| Compound | Method | Remark | Result |
|---|---|---|---|
| SiCaYON glass (29 at.% Si, 6.8 at.% Ca, 4.4 at.% Y, 36.5 at.% O and 23.3 at.% N) | r2SCAN with HSE06's shift | a learned potential made the glass | calculated optical gap E_opt from Tauc extrapolation 5.01 eV; refractive index at 633 nm 1.805 |
| amorphous Zr53Ti47 oxide | r2SCAN with HSE06's shift | a learned potential made the glass | calculated optical gap E_opt from Tauc extrapolation 4.24 eV; refractive index at 633 nm 2.283 |
| hafnium lanthanum tantalum oxide glass (Hf₀.₅₉La₀.₃Ta₀.₁₁O₁.₉₀₅) | r2SCAN with HSE06's shift | a learned potential made the glass | calculated optical gap E_opt from Tauc extrapolation 5.20 eV; refractive index at 633 nm 2.080 |
| SiAlYON glass (24.9 at.% Si, 6.4 at.% Al, 6.4 at.% Y, 48.6 at.% O and 13.7 at.% N) | r2SCAN with HSE06's shift | a learned potential made the glass | calculated optical gap E_opt from Tauc extrapolation 5.29 eV; refractive index at 633 nm 1.721 |
| amorphous Si62Ca29B9 oxide | r2SCAN with HSE06's shift | a learned potential made the glass | calculated optical gap E_opt from Tauc extrapolation 6.66 eV; refractive index at 633 nm 1.562 |
| SiSrON glass (38 at.% Si, 2.9 at.% Sr, 19.5 at.% O and 39.6 at.% N) | r2SCAN with HSE06's shift | a learned potential made the glass | calculated optical gap E_opt from Tauc extrapolation 4.65 eV; refractive index at 633 nm 1.904 |
| amorphous Ga29Sb18Se29S24 | r2SCAN with HSE06's shift | a learned potential made the glass; this method failed a lab check: Tauc gap, between like materials | calculated optical gap E_opt from Tauc extrapolation 1.27 eV |
| As-Se-Si glass (39 at.% Se and 16 at.% Si, balance As) | r2SCAN with HSE06's shift | a learned potential made the glass; this method failed a lab check: Tauc gap, between like materials | calculated optical gap E_opt from Tauc extrapolation 1.54 eV |
| Ge-Te-Se-S glass (24 at.% Te, 18 at.% Se and 14 at.% S, balance Ge) | r2SCAN with HSE06's shift | a learned potential made the glass; this method failed a lab check: Tauc gap, between like materials | calculated optical gap E_opt from Tauc extrapolation 0.797 eV |
| hafnium zirconium tantalum lutetium oxide glass (Hf₀.₃Zr₀.₃Ta₀.₂₈Lu₀.₁₂O₂.₀₈) | r2SCAN with HSE06's shift | a learned potential made the glass | calculated optical gap E_opt from Tauc extrapolation 4.93 eV; refractive index at 633 nm 2.107 |
| Te-Sb glass (29 at.% Sb, balance Te) | r2SCAN with HSE06's shift | a learned potential made the glass; this method failed a lab check: Tauc gap, between like materials | calculated optical gap E_opt from Tauc extrapolation 0.621 eV |
| ITZO glass (Sn:In:Zn = 57:35:8) | r2SCAN with HSE06's shift | a learned potential made the glass | calculated optical gap E_opt from Tauc extrapolation 2.11 eV; refractive index at 633 nm 2.099 |
| amorphous Ge50As12Ag5S33 | r2SCAN with HSE06's shift | a learned potential made the glass; this method failed a lab check: Tauc gap, between like materials | calculated optical gap E_opt from Tauc extrapolation 0.619 eV |
| silicon phosphorus titanium oxide glass (Si₀.₅₄P₀.₂₇Ti₀.₁₉O₂.₁₃₅) | r2SCAN with HSE06's shift | a learned potential made the glass | calculated optical gap E_opt from Tauc extrapolation 4.18 eV; refractive index at 633 nm 1.623 |
| AlBON glass (32.6 at.% Al, 9.7 at.% B, 46.2 at.% O and 11.5 at.% N) | r2SCAN with HSE06's shift | a learned potential made the glass | calculated optical gap E_opt from Tauc extrapolation 5.49 eV; refractive index at 633 nm 1.724 |
| LaHfON glass (36.2 at.% La, 4.9 at.% Hf, 48.3 at.% O and 10.6 at.% N) | r2SCAN with HSE06's shift | a learned potential made the glass | calculated optical gap E_opt from Tauc extrapolation 3.20 eV; refractive index at 633 nm 2.224 |
| amorphous Ge14Se72S14 | r2SCAN with HSE06's shift | a learned potential made the glass; this method failed a lab check: Tauc gap, between like materials | calculated optical gap E_opt from Tauc extrapolation 1.78 eV |
| HfSrON glass (31.6 at.% Hf, 4.3 at.% Sr, 57 at.% O and 7 at.% N) | r2SCAN with HSE06's shift | a learned potential made the glass | calculated optical gap E_opt from Tauc extrapolation 4.40 eV; refractive index at 633 nm 2.108 |
| boron aluminum phosphorus oxide glass (B₀.₄₅Al₀.₃₂P₀.₂₃O₁.₇₃) | r2SCAN with HSE06's shift | a learned potential made the glass | calculated optical gap E_opt from Tauc extrapolation 7.57 eV; refractive index at 633 nm 1.512 |
| amorphous Hf72Y28 oxide | r2SCAN with HSE06's shift | a learned potential made the glass | calculated optical gap E_opt from Tauc extrapolation 5.46 eV; refractive index at 633 nm 2.065 |
| hafnium aluminum lanthanum oxide glass (Hf₀.₃₇Al₀.₃₃La₀.₃O₁.₆₈₅) | r2SCAN with HSE06's shift | a learned potential made the glass | calculated optical gap E_opt from Tauc extrapolation 5.70 eV; refractive index at 633 nm 1.954 |
| amorphous Ge40Ga29Te31 | r2SCAN with HSE06's shift | a learned potential made the glass; this method failed a lab check: Tauc gap, between like materials | calculated optical gap E_opt from Tauc extrapolation 0.649 eV |
| aluminum hafnium yttrium zirconium oxide glass (Al₀.₂₉Hf₀.₂₈Y₀.₂₂Zr₀.₂₁O₁.₇₄₅) | r2SCAN with HSE06's shift | a learned potential made the glass | calculated optical gap E_opt from Tauc extrapolation 5.49 eV; refractive index at 633 nm 2.005 |
| hafnium magnesium oxide glass (Hf₀.₇₅Mg₀.₂₅O₁.₇₅) | r2SCAN with HSE06's shift | a learned potential made the glass | calculated optical gap E_opt from Tauc extrapolation 5.58 eV; refractive index at 633 nm 2.024 |
| Sb-S-Ge glass (36 at.% S and 19 at.% Ge, balance Sb) | r2SCAN with HSE06's shift | a learned potential made the glass; this method failed a lab check: Tauc gap, between like materials | calculated optical gap E_opt from Tauc extrapolation 0.534 eV |
| titanium hafnium aluminum oxide glass (Ti₀.₆₃Hf₀.₂₆Al₀.₁₁O₁.₉₄₅) | r2SCAN with HSE06's shift | a learned potential made the glass | calculated optical gap E_opt from Tauc extrapolation 4.13 eV; refractive index at 633 nm 2.244 |
| GeSb₆Se₃ glass | r2SCAN with HSE06's shift | a learned potential made the glass; this method failed a lab check: Tauc gap, between like materials | calculated optical gap E_opt from Tauc extrapolation 0.353 eV |
| Se-Te-As glass (14 at.% Te and 11 at.% As, balance Se) | r2SCAN with HSE06's shift | a learned potential made the glass; this method failed a lab check: Tauc gap, between like materials | calculated optical gap E_opt from Tauc extrapolation 1.10 eV |
| hafnium lanthanum oxide glass (Hf₀.₆₁La₀.₃₉O₁.₈₀₅) | r2SCAN with HSE06's shift | a learned potential made the glass | calculated optical gap E_opt from Tauc extrapolation 5.47 eV; refractive index at 633 nm 2.073 |
| La-Al-O glass (cation ratio La:Al = 56:44) | r2SCAN with HSE06's shift | a learned potential made the glass | calculated optical gap E_opt from Tauc extrapolation 5.49 eV; refractive index at 633 nm 1.908 |
| tin aluminum gallium zirconium oxide glass (Sn₀.₆₂Al₀.₂₅Ga₀.₀₈Zr₀.₀₅O₁.₈₃₅) | r2SCAN with HSE06's shift | a learned potential made the glass | calculated optical gap E_opt from Tauc extrapolation 2.80 eV; refractive index at 633 nm 1.991 |
| silicon germanium zinc oxide glass (Si₀.₅Ge₀.₂₅Zn₀.₂₅O₁.₇₅) | r2SCAN with HSE06's shift | a learned potential made the glass | calculated optical gap E_opt from Tauc extrapolation 4.57 eV; refractive index at 633 nm 1.608 |